Computed values

compound & symmetry & case & theory & remark & result \\
\hline
aqueous acid etch step on an oxidized W nitride surface (cluster WO$_{2}$(OH)-NHWO$_{2}$OH, W-N bond hydrolyzed with H$_{3}$O⁺) & - & extra explicit H2O: 3, etchant: 1 mol/L, reaction type: hydrolysis & ωB97M-V/SMD//B3LYP-D4 & this method missed its lab check; the metal has fewer neighbors than in many solids, so may react far more easily than its film; the metal may hold too few waters; ωB97M-V's barriers on metals are below measured ones; forms with a further bridge, which can be much lower, were left out & largest free energy barrier at 25 °C measured from the reactants or any preceding minimum 43.1 kJ mol⁻¹; log10 of the Eyring rate constant per bond (s⁻¹) at 25 °C and 1 M etchant 5.2 \\
sinoite (disilicon dinitride oxide) & - & Al–H complex (Al$_\text{Si}$–H$_\text{i}$), global-minimum configuration found for each charge state & HSEsol & not checked against measurements & relaxation volume in charge state 0 4.0 Å3; slope of the defect formation energy versus biaxial strain in the (001) plane (tensile positive) for charge state 0 -61 meV/%; dE_f/dε (uniaxial stress ∥ [100], tensile ε > 0, q = 0) -30 meV/% \\
alpha-calcium difluoride & - & Be dopant on a Ca site & HSE & the host's gap may be too narrow & E(0/−2) - E$_{VBM}$ 9.07 eV; E$_{CBM}$ - E(0/−2) 0.37 eV \\
AlN (aluminium nitride) & - & Ca dopant on an Al site, charge +1, spin 1, about Cs symmetry, nucleus: Al with 4 N at 1.86 to 1.91 Å, 1.91 Å from the atom with the most spin, mean of 2 alike & HSE & the isotropic part lacks core polarization & a$_{iso}$(²⁷Al) -12.6 MHz; ²⁷Al anisotropic hyperfine constant b (A∥ = a + 2b) 0.48 MHz \\
1T-hafnium(IV) sulfide & - & Bi dopant on a S site, each chemical potential set to the energy per atom of the pure element & r²SCAN+rVV10 with HSE06 band edges & not checked against measurements & defect formation energy with E$_{F}$ halfway between the VBM and CBM 3.54 eV; equilibrium charge state for a mid-gap Fermi level 1 e \\
(010)-oriented monoclinic HfO$_{2}$ between two (001)-oriented TiN electrodes & - & Hf atom (bonded to 6 O at 1.97 to 2.48 Å and 1 N at 2.54 Å; bonded to the added O; 2.6 Å into the monoclinic HfO2(010) from the electrode's outer plane) at interstitial O (4.1 Å into the monoclinic HfO2(010) from the electrode's outer plane) in a stack & LAK ΔSCF on r²SCAN geometries & atoms' shifts narrowly missed their lab check; one small model of the interface; the stack has a lower, rebuilt form; includes a wider rearrangement of the stack; atoms move off their sites; a final state screened by an electron from the metal, up to 1 eV under the poorly screened one; the oxide's binding energies are probably too high & Fermi-referenced Hf 4f binding energy of the solid minus the vacuum-referenced value for HfF$_{4}$ gas -8.25 eV \\
HfZrO$_{4}$ (hafnium zirconate) & Pc & F–N complex (F$_\text{O}$–N$_\text{O}$), polar orthorhombic phase, Hf and Zr in alternate (001) planes, charge -1, spin 1/2, on the O site with 1 Hf and 2 Zr at a mean 2.11 Å and the O site with 2 Hf and 2 Zr at a mean 2.19 Å, about C1 symmetry, nucleus: Zr with 7 O at 2.08 to 2.21 Å, 3.31 Å from the atom with the most spin & HSE & hardly checked against measurements for such a metal; much of the isotropic part may be the PAW potential's error; the isotropic part is numerically unsure by about 3 MHz; the orbital term is left out, and may be large; the isotropic part lacks core polarization & ⁹¹Zr principal hyperfine coupling constant of smallest magnitude 13.2 MHz; ⁹¹Zr hyperfine interaction tensor eigenvalue of second-largest magnitude 21.5 MHz; zirconium-91 principal hyperfine coupling (largest in magnitude) 25.6 MHz \\
a shorted capacitor of polar (Pca21) Hf0.5Zr0.5O2 (111) between Ir(111) electrodes & - & 10 cation planes thick, ordered alloy, fcc Ir strained to fit the film, abrupt single-domain model, polarization counted from cubic fluorite & PBEsol on r²SCAN+rVV10 geometries & the same calculation in HSE06 missed its lab check & electron barrier Φ$_{e}$ at the interface with negative bound polarization charge 1.86 eV; electron barrier Φ$_{e}$ at the interface with positive bound polarization charge 1.99 eV; E$_{F}$ − E$_{V}$ at the interface that the polarisation points away from 2.15 eV; hole Schottky barrier height with polarization pointing toward the interface 2.02 eV \\
β-moly disilicide & P6$_{2}$22 & W at an interstitial site & r²SCAN & the guest may have taken a host atom's site; this charge state isn't settled & r$_{min}$(W–Si), charge state q = -2 2.44 angstrom \\
gaseous NbO(OH)(OiPr)2 & - & name: hydroxodiisopropoxooxoniobium & binary-encounter-Bethe (BEB) theory on G0W0 levels//ωB97X-D3(BJ) & not checked against measurements & 100 eV total electron ionisation (EI) cross-section 28.6 Å²; 200 eV total electron ionisation (EI) cross-section 23.4 Å²; 500 eV total electron ionisation (EI) cross-section 14.0 Å²; 1000 eV total electron ionisation (EI) cross-section 8.59 Å² \\
aqueous-phase Si–H scission by HF$_{2}$⁻ in the SiH(SiH$_{3}$)(OH)-H cluster model of Si & - & 3 extra explicit H2O, [etchant] = 1 M, associative pathway & DLPNO-CCSD(T)/CBS//B3LYP-D4 plus ωB97M-V/SMD solvation & this method missed its lab check & largest free energy barrier at 25 °C measured from the reactants or any preceding minimum 61.3 kJ mol⁻¹; log10 of the Eyring rate constant per bond (s⁻¹) at 25 °C and 1 M etchant 2.1 \\
RuHCl₃(a) → RuCl₃(a) + H(a) on RuAl(110)-Al/Ru & - & - & RPBE//rev-vdW-DF2 & - & activation energy (E$_{a}$) relative to the adsorbed reactant state 0.51 eV \\
the reaction Ru(cymene)(chd)* → Ru(cyclo[C(CH(CH2)(CH3))CHCHC(CH3)CHCH])(chd)* + H* on Ru(10-15) precovered with 5.9 O per nm² & - & 1.69 nm² cell, chd: 1,3-cyclohexadiene, cymene: p-cymene & rev-vdW-DF2 & this method missed its lab check on clean surfaces' barriers; the layer rearranges into a higher form than its reference, and a lower one may exist; an adsorbate's ring lies on the surface, and has nearly left its metal; an adsorbed state may be short-lived; it may split as it lands; the search may have missed a lower arrangement of the layer & activation energy (E$_{a}$) relative to the adsorbed reactant state 0.56 eV \\
a-InZnO (In:Zn = 1:2) & - & hydroxyl's O at interstitial H (charge -1; with two electrons trapped on metals) & LAK on r²SCAN geometries & such values missed their lab check; a learned potential made the glass; most sites may ionize in a larger cell; most sites include a lasting rearrangement of the glass; most sites are probably less stable than at charge +1 & absolute value of C_Q(¹⁷O), averaged over 29 sites 5.83 MHz; ¹⁷O NMR quadrupolar coupling magnitude abs(C_Q), lowest of 29 sites 3.26 MHz; maximum magnitude of the ¹⁷O quadrupolar coupling constant C_Q over 29 sites 7.83 MHz; 1σ width of the distribution of oxygen-17 quadrupolar coupling (C_Q) magnitudes over 29 sites 1.21 MHz; absolute value of C_Q(¹⁷O), averaged over the 5 sites with 2 In + 1 Zn coordination 5.08 MHz; absolute value of C_Q(¹⁷O), averaged over the 4 sites with 1 In + 1 Zn coordination 6.26 MHz \\
2D SiSe (monolayer, SnS prototype) & - & in a form that is relaxed from a start with the two planes slid opposite ways, and the metals close together between the chalcogens, on the polar form's lattice & LDA & not checked against measurements; the gap closes away from the polar form, so it's sensitive to the k-mesh; the gap closes, so it's sensitive to the k-mesh & energy relative to the polar phase -675.86 meV per 4-atom cell \\
bare rutile TiO2(110) & - & ligand transfer O* + BF3 → O-BF2* + F*, which hands F to a top Ti atom (originally bonded to 5 O), 1.15 nm² cell & r²SCAN+rVV10 & sensitive to the slab's thickness & change in zero-point energy on adsorption, before reaction 0.06 eV; ΔZPE of reaction (separated reactants → product) 0.03 eV \\
aqueous conversion of [CeCl2(OH)(H2O)4]⁺ (pentagonal bipyramidal, singlet) to [CeCl2(OH)(H2O)5]⁺ (dodecahedral, singlet) & - & water gained or lost referenced to the liquid & LC-ωPBE-D3(BJ)/SMD//B3LYP-D4 with no outer waters & not checked against measurements & Gibbs energy change under standard-state conditions at 25 °C 15.7 kJ mol⁻¹ \\
amorphous In-Ga oxide (In:Ga = 1:1) & - & O atom (bonded to 2 In and 2 Ga; 2.69 Å from the defect) at an O vacancy holding one H (charge -1; as H on metal; the missing O was bonded to 1 In and 3 Ga; nearest metals In at 1.5 Å, Ga at 1.7 Å, Ga at 2.1 Å, Ga at 2.7 Å and Ga at 3.0 Å) & r²SCAN & not checked against measurements; a learned potential made the glass; metals trap two of the electrons, and in HSE06 such forms are almost never as stable as charge +1; includes a lasting rearrangement of the glass; without the cell's charged background, about 0.2 eV higher per unit of positive charge; with the core hole its sign may differ & initial-state chemical shift of the O 1s binding energy from its mean in the defect-free film 0.04 eV; initial-state chemical shift of the O 1s XPS binding energy from the same atom's defect-free value -0.05 eV \\
Si vacancy with added 2 H near the interface of SiO2 on the polar faces of 4H-SiC & - & at a depth of 0.7 Å in 4H-SiC, measured from interface 1 between its Si face (0001) and SiO$_{2}$ & HSE & one site in one model; the passivant doesn't stay bonded at the defect; the defect moves or rebonds away from this site; its depth differs with its charge & net magnetic moment (spin only) in charge state +4 0.00 Bohr magnetons \\
a-InZnO (In:Zn = 5:1) & - & O atom (of a hydroxyl; neighbours In at 2.18 Å (which has 6 O), In at 2.29 Å (6 O), In at 2.56 Å (6 O); H at 0.975 Å; 0.97 Å from the defect) at interstitial H (charge +1; as a hydroxyl; nearest metals Zn at 2.5 Å, In at 2.6 Å, In at 2.7 Å, In at 2.9 Å and In at 3.1 Å), 1 eV line broadening, absolute energy scale set by the measured peak of ZnO & r²SCAN with a full core hole & not checked against measurements; a learned potential made the glass & O K-edge XANES peak height (absolute cross section, peak 1 of 3) 0.96 Mb; absolute height of the 2nd of 3 peaks in the oxygen K-edge absorption spectrum 1.42 Mb; oxygen K-edge X-ray absorption cross section at peak 3 of 3 0.49 Mb \\
gaseous W(OH)4 & - & name: tetrahydroxotungsten & binary-encounter-Bethe (BEB) theory on G0W0 levels//ωB97X-D3(BJ) & not checked against measurements & maximum total ionisation cross section by electron impact 14.3 Å²; electron energy at the ionization cross section maximum 82 eV \\
H-decorated V_N near the interface of h-BN on 1L WSe$_{2}$ & - & 1.9 Å into the h-BN from interface 1 & HSE06+D3(BJ) & one site in one model; its depth differs with its charge & net magnetic moment (spin only) in charge state 0 0.00 Bohr magnetons; distance from the H atom to its nearest bonded neighbor, B, in the 0 charge state 1.189 angstrom; intrinsic atomic orbital (IAO) partial charge of H in charge state 0 -0.01 e \\
gaseous InCl2(NEtMe) & - & name: dichloro(ethylmethylamido)indium & binary-encounter-Bethe (BEB) theory on Hartree-Fock orbitals with an ωB97M-V threshold & this method missed its lab check & maximum total ionisation cross section by electron impact 19.7 Å² \\
zinc-blende InP & F-43m & W on In's site, neutral, 1 unpaired electron & r²SCAN & sensitive to a small gap between the defect's levels & W–P bond-stretching stiffness for each of the 4 P atoms closest to W 9.6 eV/Å² \\
amorphous hydrogenated silicon with 10 at.% hydrogen content (simulated as H$_{12}$Si$_{108}$) & - & reaction Si-H + HCl → Si-Cl + H2 of one molecule with one Si-H bond, at one 1.5 Å bond picked as typical, with the attacked Si bonded to H at 1.50, Si at 2.38, Si at 2.39 and Si at 2.41 Å, and the leaving H to 1 Si, in the product & r²SCAN+rVV10 & a learned potential made the glass & QTAIM charge of the attacked Si center 0.41 e; Bader charge of the molecule-derived Cl -0.78 e \\
surface dissociation step Hf(NH$_{2}$)Br$_{3}$* + * → Hf(NH$_{2}$)Br$_{2}$* + Br* on Hf/N-terminated HfN(100) & - & - & harmonic transition-state theory on optB88-vdW//rev-vdW-DF2 & the same calculation in rev-vdW-DF2 missed its lab check on barriers & log10 k$_{fwd}$ (s⁻¹) at 200 °C 3.4; log10 k$_{fwd}$ (s⁻¹) at 300 °C 5.1; log10 k$_{fwd}$ (s⁻¹) at 400 °C 6.3; log10 of the reverse rate coefficient in s⁻¹ per surface site at 300 °C, for unit coverages of the reacting species 10.0 \\
bare Cu(111) surface & - & one impact of a neutral 25 eV Ne atom, θ = 0°, trajectory passing 0.71 Å from one outermost Cu and 1.90 Å from a second outermost Cu, substrate at 0 K, snapshot at the projectile's peak force & r²SCAN molecular dynamics & the pseudopotentials make the closest collision's repulsion too low; one trajectory, not a mean & projectile distance to the closest copper atom 1.23 angstrom; depth of the projectile relative to the highest host atom (positive below, negative above) -0.86 angstrom; projectile's kinetic energy 7.93 eV \\
amorphous InGaZnO4 & - & Zn atom (bonded to 4 O; 3.81 Å from the defect) at an O vacancy holding one H (charge -1; as H on metal; the missing O was bonded to 2 In and 2 Zn; nearest metals Zn at 1.8 Å, Zn at 2.0 Å, In at 2.1 Å, In at 2.6 Å and Zn at 3.8 Å) & r²SCAN & not checked against measurements; a learned potential made the glass; it may ionize in a larger cell; metals trap two of the electrons, and in HSE06 such forms are almost never as stable as charge +1; without the cell's charged background, about 0.2 eV higher per unit of positive charge; with the core hole its sign may differ & initial-state chemical shift of the Zn 1s binding energy from its mean in the defect-free film -0.10 eV; initial-state chemical shift of the Zn 1s XPS binding energy from the same atom's defect-free value 0.27 eV \\
Si-doped GaAlAs$_{2}$ (P-4m2, 3.12% of As sites substituted, 6.8×10²⁰ cm⁻³) & - & ordered alloy, periodically repeated neutral dopants, lattice constants fixed at the undoped r2SCAN values, no SOC & TASK on r²SCAN geometries & not checked against measurements & doping-induced valence band edge shift (aligned at the host cores) 0.136 eV; retained spectral weight at the valence band maximum (VBM) 93 %; VBM weight on Si 5.6 %; ΔE$_{CBM}$ (doped minus undoped, host cores aligned) 0.063 eV; spectral weight P$_{Km}$(k) of the conduction band edge state 98 %; CBM weight on Si 0.4 % \\
zincblende boron nitride & - & Nb dopant on a B site & DD-RSH-CAM & less sure for a partly filled d or f shell & E(+2/+1) - E$_{VBM}$ 2.22 eV; E$_{CBM}$ - E(+2/+1) 4.32 eV; E(+1/0) - E$_{VBM}$ 3.75 eV; E$_{CBM}$ - E(+1/0) 2.79 eV \\
Al$_{2}$O$_{3}$(0001) (α phase, clean surface) & - & C atom (bonded to 2 H, N and C) of intact adsorbed HNEtMe, adsorbed at a surface density of 0.73 × 10¹⁴ per cm² & PBEsol ΔSCF on r²SCAN+rVV10 geometries & - & binding energy E$_{b}$ of the carbon 1s level with respect to the vacuum level of the surface without adsorbates (calibrated to one measured line) 291.64 eV \\
a-HfO$_{2}$/1L-MoS$_{2}$ heterostructure & - & O atom (bonded to 2 Hf at 1.97 to 1.98 Å with an angle of 102°; 0.0 Å from the defect's centre; 1.2 Å into the amorphous HfO2 from the interface) at an O dangling bond (backed by two Hf) (charge -1; 1.2 Å into the amorphous HfO2 from the interface) in a stack & PBEsol ΔSCF on HSE06+D3(BJ) geometries & atoms' shifts narrowly missed their lab check; one small model of the interface & O 1s chemical shift relative to the same atom in the absence of the defect -2.42 eV; initial-state contribution to the O 1s core-level shift relative to the same atom without the defect -1.63 eV; final-state relaxation contribution to the O 1s BE shift vs. the same atom with no defect -0.79 eV \\